Computed values

Compound  Symmetry  Theory  Remark  top zone-centre optical mode [cm-1]
HfZrTiS6  P312  r2SCAN+D3(BJ)  without LO-TO splitting  341